First-principles data

the gas-phase reaction GaCl2(Me-amd) → GaCl2 + Me-amd, Me-amd: N,N'-dimethylacetamidinato by a collision-limit estimate on ωB97M(2)//PBE0-D3(BJ) (remark: not checked against measurements) -> upper bound on log10(k∞/s⁻¹) at 200 °C -25.8, upper bound on log10(k∞/s⁻¹) at 300 °C -17.7, upper bound on log10(k∞/s⁻¹) at 400 °C -12.1